First-principles data

Within transition-state theory on ωB97M-V//r2SCAN+rVV10, the reaction O-H* + O-SnCl3* → (O)2SnCl2* + HCl (later ligand exchange; following O-H* + SnCl4 → O-SnCl3* + HCl; the grafted Sn is bonded to one O and one OH of the surface) on amorphous SiO2 with 4.1 OH/nm² (1.45 nm² supercell) (remark: r2SCAN+rVV10 missed its lab check on barriers; one patch of a glass that a learned potential made) is found to have a log10 of the rate constant in s⁻¹ at 100 °C of -0.6, a log10 of the rate constant in s⁻¹ at 200 °C of 2.1, a log10 of the rate constant in s⁻¹ at 300 °C of 3.9 and a log10 of the rate constant in s⁻¹ at 400 °C of 5.1.